crystal & space group & method & remark & formation energy [eV per atom] \\
\hline
InGa$_{7}$Te$_{2}$Se$_{6}$ & P3m1 & BLYP+D3(BJ) & doubtful: it includes the strain energy of another functional's geometry & -0.48 \\
Pd2AuCoSn4 & P-3m1 & PBEsol & - & -0.34 \\
ZnPtSn & F-43m & r²SCAN & - & -0.49 \\
Fe$_{7}$Pb & I4/mmm & LDA & doubtful: it includes the strain energy of another functional's geometry & 0.27 \\
Sr2RhZnN & P4/mmm & PBEsol & - & -0.47 \\
Ni7AlGe2 & I4/mmm & PET-OMat-S (machine-learned potential) & - & -0.27 \\
SrNbSb$_{2}$ & R-3m & RPA@r²SCAN & - & -0.52 \\
SrPdFeAs$_{2}$ & F222 & r²SCAN & doubtful: it includes the strain energy of another functional's geometry & -0.71 \\